Computed values

## Nd₄Cu₂O₇ in C2/m, monoclinic, evaluated at temperature T = 300 K
DFT (r2SCAN) results
frequency below which heat is carried in 100 nm grains (50%): 106 cm-1
frequency below which heat is carried in 100 nm grains (90%): 426 cm-1

## CuOsCl₆ in C2/m, monoclinic, evaluated at temperature T = 300 K
r2SCAN+rVV10 results
frequency below which heat is carried in 100 nm grains (50%): 49 cm-1
frequency below which heat is carried in 100 nm grains (90%): 143 cm-1

## Cu₂GaAlO₄ in P3̄m1, trigonal, evaluated at temperature T = 300 K
DFT (r2SCAN) results
frequency below which heat is carried in 100 nm grains (50%): 173 cm-1
frequency below which heat is carried in 100 nm grains (90%): 394 cm-1

## RbPrS₂ in R3̄m, rhombohedral, evaluated at temperature T = 600 K
r2SCAN+rVV10 results
frequency below which heat is carried in 100 nm grains (50%): 58 cm-1
frequency below which heat is carried in 100 nm grains (90%): 116 cm-1

## YCrOTe2 in C2/m, at 300 K
DFT (r2SCAN) results
frequency below which heat is carried in 100 nm grains (50%): 64 cm-1
frequency below which heat is carried in 100 nm grains (90%): 114 cm-1

## Ba₂MnSi₂O₇ in P4̄2₁m, tetragonal, evaluated at temperature T = 300 K
r2SCAN+U results
frequency below which heat is carried in 100 nm grains (50%): 52 cm-1
frequency below which heat is carried in 100 nm grains (90%): 237 cm-1

## Rb₃W₂Cl₉ in P6₃/mmc, hexagonal, evaluated at temperature T = 300 K
r2SCAN+U+rVV10 results
frequency below which heat is carried in 100 nm grains (50%): 27 cm-1
frequency below which heat is carried in 100 nm grains (90%): 64 cm-1

## rhombohedral CaUO₄, evaluated at temperature T = 600 K
DFT (r2SCAN) results
frequency below which heat is carried in 100 nm grains (50%): 107 cm-1
frequency below which heat is carried in 100 nm grains (90%): 461 cm-1

## K₃Ta₃O₆(BO₃)₂ in P6̄2m, hexagonal, evaluated at temperature T = 300 K
DFT (r2SCAN) results
frequency below which heat is carried in 100 nm grains (50%): 93 cm-1
frequency below which heat is carried in 100 nm grains (90%): 546 cm-1

## MnS2 in P-3m1, at 600 K
r2SCAN+rVV10 results
frequency below which heat is carried in 100 nm grains (50%): 113 cm-1
frequency below which heat is carried in 100 nm grains (90%): 183 cm-1

## BaBi₂Mo₄O₁₆ in C2/c, monoclinic, evaluated at temperature T = 300 K
DFT (r2SCAN) results
frequency below which heat is carried in 100 nm grains (50%): 41 cm-1
frequency below which heat is carried in 100 nm grains (90%): 295 cm-1

## Rb₂YPuO₆ in Fm3̄m, cubic, evaluated at temperature T = 600 K
DFT (r2SCAN) results
frequency below which heat is carried in 100 nm grains (50%): 79 cm-1
frequency below which heat is carried in 100 nm grains (90%): 324 cm-1

## Mg₂MnSe₃ in Imm2, orthorhombic, evaluated at temperature T = 300 K
r2SCAN+rVV10 results
frequency below which heat is carried in 100 nm grains (50%): 59 cm-1
frequency below which heat is carried in 100 nm grains (90%): 111 cm-1

## Bi2Ge2Te5 in R3m, at 600 K
r2SCAN+rVV10 results
frequency below which heat is carried in 100 nm grains (50%): 37 cm-1
frequency below which heat is carried in 100 nm grains (90%): 83 cm-1

## Li₂Nb₂SeS₃ in P3m1, trigonal, evaluated at temperature T = 300 K
DFT (r2SCAN) results
frequency below which heat is carried in 100 nm grains (50%): 126 cm-1
frequency below which heat is carried in 100 nm grains (90%): 169 cm-1

## Mg₂SnSiN₄ in I4̄2m, tetragonal, evaluated at temperature T = 600 K
DFT (r2SCAN) results
frequency below which heat is carried in 100 nm grains (50%): 131 cm-1
frequency below which heat is carried in 100 nm grains (90%): 348 cm-1